At the ωB97X-D3(BJ) level, gaseous GaH(OH)2⁻ (doublet, anion of: hydridodihydroxogallium) shows a lowest Hirshfeld spin population on one hydroxo ligand of 0.07 and a highest Hirshfeld spin population on one hydroxo ligand of 0.09.

At the ωB97X-D3(BJ) level, gaseous AlF(OH)2⁻ (doublet, anion of: fluorodihydroxoaluminium) shows a lowest Hirshfeld spin population on one hydroxo ligand of 0.07 and a highest Hirshfeld spin population on one hydroxo ligand of 0.09.

According to ωB97X-D3(BJ), gaseous ZrF2(OH)2⁺ (doublet, cation of: difluorodihydroxozirconium) has a lowest Hirshfeld spin population on one hydroxo ligand of 0.04 and a highest Hirshfeld spin population on one hydroxo ligand of 0.95.

At the ωB97X-D3(BJ) level, gaseous TaO(OH)3⁺ (doublet, cation of: trihydroxooxotantalum) shows a lowest Hirshfeld spin population on one hydroxo ligand of 0.00 and a highest Hirshfeld spin population on one hydroxo ligand of 0.03.